Calculated properties

CsTaO3 in Pmma | DFT (r2SCAN) | electronic part of the relative permittivity (εel) 3.49 | minimum optical phonon frequency at q = 0 -93 cm-1 | top of the phonon spectrum at Γ with the LO–TO correction applied 943 cm-1